Simulation summary

Compound  Symmetry  Theory  Bulk modulus [GPa]  expt.
In5P4As  R3m  SevenNet-0 (machine-learned potential)  56  -
Ca6SnGeO2  Fm-3m  SevenNet-0 (machine-learned potential)  55  -
ScTaN2O  Cmmm  MACE-MPA-0+D3(BJ) (machine-learned potential)  138  -
Bi8TeSe5  P2/m  PET-OMAD-S+D3(BJ) (machine-learned potential)  46  -
rock-salt PbTe  Fm-3m  DFT-PBE  39  bulk modulus = 41.3 GPa (cubic, from single-crystal elastic constants)
Co5NiCu2  P2/m  EAM (force field)  159  -
MgCdSn2O6  R3  MACE-MPA-0 (machine-learned potential)  134  -
PdAgCuIn  P3m1  PET-OMat-S (machine-learned potential)  91  -